r2SCAN+rVV10 gives Nb2AlC MAX phase (P63/mmc) an adhesion energy per unit area on Zn(0001) calculated with r2SCAN+rVV10 of 3.55 J m-2. r2SCAN+rVV10 predicts that Co₂TaGa (Fm3̄m) (partner: Zn(0001), face: (1 1 0)) has an adhesion energy per unit area on Zn(0001) calculated with r2SCAN+rVV10 of 3.26 J m-2. r2SCAN+rVV10 gives anti-rutile Ti₂N an adhesion energy per unit area on Zn(0001) calculated with r2SCAN+rVV10 of 2.60 J m-2 and an adhesion-to-cohesion ratio for contact with zinc (0001) at the r²SCAN-rVV10 level of 2.187. r2SCAN+rVV10 predicts that Cu₃Ga (P6₃/mmc) has an adhesion energy per unit area on Zn(0001) calculated with r2SCAN+rVV10 of 2.16 J m-2, an interfacial energy γ with the zinc (0001) surface calculated using r2SCAN+rVV10 of 0.13 J m-2 and an adhesion-to-cohesion ratio for contact with zinc (0001) at the r²SCAN-rVV10 level of 1.816. r2SCAN+rVV10 gives ordered Hf₀.₇₅Ti₀.₂₅N (R3̄m) an adhesion energy per unit area on Zn(0001) calculated with r2SCAN+rVV10 of 1.46 J m-2, an interfacial energy γ with the zinc (0001) surface calculated using r2SCAN+rVV10 of 1.03 J m-2 and an adhesion-to-cohesion ratio for contact with zinc (0001) at the r²SCAN-rVV10 level of 1.226. r2SCAN+rVV10 gives MoAlGe (P3₂12) (partner: Zn(0001)) an adhesion energy per unit area on Zn(0001) calculated with r2SCAN+rVV10 of 2.80 J m-2. r2SCAN+rVV10 gives Ti₂WSi₆ (C222) an adhesion energy per unit area on Zn(0001) calculated with r2SCAN+rVV10 of 2.05 J m-2. r2SCAN+rVV10 predicts that Fe5Ni (Cmmm) has an adhesion energy per unit area on Zn(0001) calculated with r2SCAN+rVV10 of 3.33 J m-2.